Computed values

B2GP-PLYP-D3(BJ)//ωB97X-D3(BJ) run on electron-induced dipolar dissociation of gaseous ClF4 into F⁻ and ClF3⁺ (remark: not checked against measurements) finished: 0 K thermochemical threshold energy = 9.62 eV